DFT results

Compound & Space group & Theory & Result \\
\hline
Sr3Ag2Au & Cmmm & DFT (r2SCAN) & mean atoms-in-molecules (AIM) basin volume for Sr 20.7 Å³; mean atoms-in-molecules (AIM) basin volume for Ag 36.2 Å³; mean atoms-in-molecules (AIM) basin volume for Au 38.4 Å³ \\
ordered Ta$_{1.5}$Nb$_{0.5}$GaC & P3m1 & DFT (r2SCAN) & atomic volume 14.2 Å3/atom \\